{"formula": "wurtzite Al0.67Sc0.33N with substitutional Mg (4.17% of cations) and substitutional O (4.17% of anions)", "case": "unstressed, disorder represented by a single Al30Sc16Mg2N46O2 quasirandom cell", "xc": "hybrid DFT (HSE06)", "remark": "this method missed its lab check", "calculated band gap Eg (counting any defect levels) [eV]": 4.48}
{"formula": "a-In–Ga–Zn–O with cation ratio In:Ga:Zn = 2:1:1", "case": "Ga atom (bonded to 5 O at 1.85 to 2.02 Å), sample 2, generated by quenching, no defect introduced", "xc": "DFT (r2SCAN)", "remark": "such values missed their lab check; a learned potential made the glass", "quadrupole interaction constant C_Q of the ⁷¹Ga nucleus [MHz]": 7.6, "EFG asymmetry parameter η": 0.49}
{"formula": "an adlayer of atomic Ti on Al-terminated γ-TiAl(110)", "case": "1.37 nm² cell", "xc": "r2SCAN+rVV10//rev-vdW-DF2", "remark": "not checked against measurements; lies above a mixture of thinner and denser layers in rev-vdW-DF2; the energy of spin polarization is rev-vdW-DF2's; the program warned about an electronic state; the slab's lower magnetic state isn't used", "average formation energy per adsorbate with respect to solid Ti, 7.3 adsorbates/nm² [eV]": 0.32, "average formation energy per adsorbate with respect to solid Ti, 8.8 adsorbates/nm² [eV]": 0.28}
{"formula": "HCN* → CN* + H* on the Sc/Si-terminated ScSi(010) surface (lattice constants c < a < b)", "xc": "rev-vdW-DF2", "remark": "the program warned about an electronic state", "d(C–H) at the transition state for the bond being cleaved [angstrom]": 1.42, "abs(ν_imag) at the TS, rigid slab [cm⁻¹]": 662, "net atomic Bader charges summed over the adsorbate in the transition state [e]": -1.24, "zero-point energy correction to the forward activation energy [eV]": -0.16}
{"formula": "(111) surface of silicon with every outermost atom terminated by a single hydrogen atom", "case": "etch step (*Si)GeI3 → *SiI + GeI2(g) (GeI2 leaving), 1.15 nm² surface cell", "xc": "RPBE//r2SCAN+rVV10", "remark": "r2SCAN+rVV10 missed its lab check on barriers", "reaction barrier height [eV]": 0.82}
{"formula": "InGaZnO4 (amorphous)", "case": "O atom (bonded to 3 In; 2.76 Å from the defect) at interstitial H (charge -1; as H on metal; nearest metals Ga at 1.6 Å, Ga at 2.6 Å, In at 2.7 Å, Zn at 2.9 Å and Ga at 3.0 Å)", "xc": "DFT (r2SCAN)", "remark": "not checked against measurements; a learned potential made the glass; usually not the lowest form at this charge; without the cell's charged background, about 0.2 eV higher per unit of positive charge; with the core hole its sign may differ", "O 1s BE shift (initial state only) vs. mean O BE of the defect-free film [eV]": -0.69, "O 1s binding energy shift without final-state effects, relative to the same atom in the absence of the defect [eV]": -0.14}
{"formula": "AlN(0001) with three NH2 and one NH3 per four surface Al atoms", "case": "reaction Ru(dmbd)(CO)3 → Ru(dmbd)(CO)2* + CO (Ru(dmbd)(CO)3 = tricarbonyl(2,3-dimethylbutadiene)ruthenium), at a gas pressure of 10 Pa, in a 1.00 nm² simulation cell", "xc": "transition-state theory on r2SCAN+rVV10", "remark": "not checked against measurements; the polar slab has an unscreened field", "Arrhenius activation energy for desorption of the gaseous product at 250 °C [eV]": 0.13, "log10(ν_des / s⁻¹) of the gaseous product at 250 °C": 13.7, "common logarithm of k_des in s⁻¹ for the volatile product at 250 °C": 12.5}
{"formula": "carborundum", "sg": "P6_3mc", "case": "germanium substituting for carbon at a (0001) quadruple Shockley-type stacking fault, (4,4) in Zhdanov notation,, 4H, Zhdanov notation read toward the Si face, charge state 0, relative to the same defect on the bulk cubic site", "xc": "HSE06 on r2SCAN geometries (VASP)", "remark": "not checked against measurements", "E_seg (hexagonal stacking, 0.9 Å from the fault midplane toward the cation face) [eV]": 0.001, "segregation energy E_seg (negative if favorable) in locally cubic stacking, 1.6 Å from the fault center on the anion-face side [eV]": 0.009}
{"formula": "gaseous GaH2(OEt)", "case": "name: ethoxodihydridogallium", "xc": "ωB97M-V//ωB97X-D3(BJ)", "Ga 4p contribution to the orbital occupied by the extra electron at the optimized anion geometry [%]": 64, "Ga 4s contribution to the orbital occupied by the extra electron at the optimized anion geometry [%]": 15, "H 1s contribution to the orbital occupied by the extra electron at the optimized anion geometry [%]": 10, "O 2p contribution to the orbital occupied by the extra electron at the optimized anion geometry [%]": 6, "excess-electron orbital weight outside the occupied free-atom shells (relaxed anion) [%]": 5, "√⟨r²⟩ of the excess-electron orbital at the anion's equilibrium structure [angstrom]": 2.1}
{"formula": "H_i in a-In-Ga-Zn-O (In:Ga:Zn = 4:2:3)", "case": "Ga–H–In bridge in charge state -1, Ga–H 1.81 Å, H–In 1.84 Å, min. H···O separation 2.31 Å", "xc": "DFT (r2SCAN)", "remark": "a learned potential made the glass; this method's wavenumbers just missed their lab check", "top harmonic frequency among the H vibrations [cm⁻¹]": 1568, "Bader charge of the hydrogen atom [e]": -0.46}
{"formula": "clean β-Si3N4(0001) surface", "case": "Si atom (in ClH2Si; bonded to 2 H and Cl, and to N of the surface) of reacted SiH2Cl2 (split into ClH2Si (on N and Si) and Cl (on Si)), θ = 0.67 nm⁻²", "xc": "PBEsol ΔSCF on r2SCAN+rVV10 geometries", "remark": "not checked against measurements; the surface is metastable, as it has a lower form; other products may be lower", "Si 2p3/2 XPS chemical shift vs. Si bonded to 2 H and 2 Cl in SiH2Cl2 vapor [eV]": -1.09}
{"formula": "m-Hf0.5Zr0.5O2 (space group P21/c) with substitutional Al at 6.25% and Sc at 6.25% of cation sites plus charge-compensating vacancies at 3.12% of O sites", "case": "unstressed, disorder represented by a single Hf14Zr14Al2Sc2O62 quasirandom cell", "xc": "hybrid DFT (HSE06)", "remark": "not checked against measurements", "calculated band gap Eg (counting any defect levels) [eV]": 5.30}
{"formula": "hydrogen–zirconium neutral-atom pair in isolation", "case": "lowest electronic state found, relative to the separated-atom limit", "xc": "scalar-relativistic CCSD(T)", "remark": "not checked against measurements", "interaction energy ΔE_int at 0.05 Å [eV]": 7664.0, "interaction energy ΔE_int at 0.07 Å [eV]": 4800.8, "interaction energy ΔE_int at 0.1 Å [eV]": 2816.3, "interaction energy ΔE_int at 0.125 Å [eV]": 1959.0, "interaction energy ΔE_int at 0.15 Å [eV]": 1423.2, "interaction energy ΔE_int at 0.2 Å [eV]": 825.3}
{"formula": "uncovered (0001) face of ruthenium", "case": "intact adsorbed BuOH, θ = 0.99 nm⁻²", "xc": "r2SCAN on r2SCAN+rVV10 geometries", "Φ (with adsorbate) [eV]": 3.93}
{"formula": "calcium palladium silicide CaPd2Si2", "sg": "I4/mmm", "case": "cell and coordinates from the r²SCAN meta-GGA", "xc": "LAK + Boltzmann transport with a constant mean free path", "remark": "not checked against measurements", "transverse ordinary magnetoresistance Δρ/ρ0 (three-axis mean, B × mean free path = 100 T·nm) [%]": 1.2, "transverse ordinary magnetoresistance Δρ/ρ0 (three-axis mean, B × mean free path = 1000 T·nm) [%]": 34, "relative resistivity change from orbital motion in a longitudinal magnetic field, averaged over three axes at Bℓ = 100 T nm [%]": 0.69, "relative resistivity change from orbital motion in a longitudinal magnetic field, averaged over three axes at Bℓ = 1000 T nm [%]": 19}
{"formula": "Pt(111) without adsorbates", "case": "one impact of a neutral 6.8 eV Xe atom, incident at 30° from the normal, on a line that passes 0.61 Å from Pt at the top and 0.42 Å from Pt 2.3 Å below the top, slab at 0 K, depths below the host's highest atom, negative above it", "xc": "r2SCAN molecular dynamics", "remark": "one trajectory, not a mean", "Ek(slab) after 346.2 fs [eV]": 2.20}
{"formula": "cleavage of the Hf-O bond in HfF3-OSi(OH)3 (a model cluster for Hf silicate) by aqueous HF", "case": "explicit solvation by 3 further H2O, 1 mol dm⁻³ etchant, mechanism in which the metal first coordinates the new ligand", "xc": "ωB97M-V/SMD//B3LYP-D4", "remark": "this method missed its lab check; the metal has fewer neighbors than in many solids, so may react far more easily than its film; the metal may hold too few waters; ωB97M-V's barriers on metals are below measured ones; forms with a further bridge, which can be much lower, were left out", "gas-phase electronic energy term in the Gibbs free energy barrier ΔG‡ at 25 °C [kJ mol⁻¹]": 94.7, "continuum solvation component of the Gibbs free energy barrier at 25 °C [kJ mol⁻¹]": -60.5, "ΔZPE‡ at 25 °C [kJ mol⁻¹]": 2.7, "thermal enthalpy component of the free energy barrier at 25 °C [kJ mol⁻¹]": 0.0, "contribution of the entropy of activation to ΔG‡ at 25 °C (−TΔS‡) [kJ mol⁻¹]": -0.7}
{"formula": "a Si vacancy near the interface of SiO2 on 4H-SiC(11-20)", "case": "3.8 Å into the 4H-SiC from interface 2, at a site bonded to 4 C", "xc": "DFT (r2SCAN)", "remark": "one site in one model; one charge is only metastable; the same calculation in HSE06 missed its lab check", "position of the -3/-4 charge transition level relative to the valence-band maximum of 4H-SiC [eV]": 2.98}
{"formula": "second transition state in the aqueous cleavage of the Si-O bond of Si(CH2Cl)(OH)2-OSiH3 (a cluster model of a low-k film or a silane's monolayer) by acid hydrolysis with H3O⁺", "case": "3 further explicit waters, etchant at 1 mol/L, associative path; at this point: Si-O breaks and H transfer", "xc": "ωB97M-V/SMD//B3LYP-D4", "Si–O(leaving group) Wiberg bond index": 0.33, "IAO atomic charge at the Si centre [e]": 1.80, "intrinsic atomic orbital (IAO) charge of the departing oxygen [e]": -0.84}
{"formula": "Ti(CH3CH(CH3)O)3 adsorbed on N/Ti-terminated TiN(100)", "xc": "rev-vdW-DF2", "net Bader charge of the adsorbate [e]": -0.05, "adsorbate-induced work function change, one adsorbate per 1.34 nm² [eV]": -0.52, "highest harmonic wavenumber of the adsorbate [cm⁻¹]": 3018}
{"formula": "a-InGaZnO (In:Ga:Zn = 3:2:1) with one O atom replaced by N", "case": "site average", "xc": "DD-PBE0", "remark": "a learned potential made the glass; not checked against measurements, and a related check on crystals missed; a single hole may be bound too weakly", "(+/0) charge transition level below the CBM [eV]": 1.20, "(0/-) charge transition level below the CBM [eV]": 1.23, "(+/0) charge transition level above the VBM [eV]": 2.07, "(0/-) charge transition level above the VBM [eV]": 2.05}
{"formula": "the gas-phase dissociation RuF2(NH2)⁻ → RuF2⁻ + NH2", "xc": "ωB97M-V//ωB97X-D3(BJ)", "remark": "not checked against measurements", "dissociation energy D_0 [eV]": 2.13}
{"formula": "aqueous cleavage of the Si-Sb bond of SiH2(OH)-SbH2 (a cluster model of antimony-doped silicon) by HF2⁻", "case": "explicit solvation by 3 further H2O, 1 mol dm⁻³ etchant, by an associative mechanism", "xc": "LC-ωPBE-D3(BJ)/SMD//B3LYP-D4", "remark": "this method missed its lab check", "ΔG(separated reactants → reactant complex) at 25 °C [kJ mol⁻¹]": 20.2, "relative free energy ΔG of the adduct IM1 at 25 °C (separated reactants taken as zero) [kJ mol⁻¹]": 33.9, "G(INT2) − G(separated reactants) at 25 °C (bond broken, new group on the center) [kJ mol⁻¹]": 24.8, "ΔG(separated reactants → H-transfer TS3) at 25 °C [kJ mol⁻¹]": 38.4, "Gibbs free energy change from the separated reactants to the product complex at 25 °C [kJ mol⁻¹]": -67.9}
{"formula": "intermetallic LiIrAl2", "sg": "Fm-3m", "xc": "DFT (r2SCAN)", "remark": "not checked against measurements", "product of bulk resistivity and electron mean free path, ρ₀λ, for constant mean free path [×10⁻¹⁶ Ω m²]": 8.45}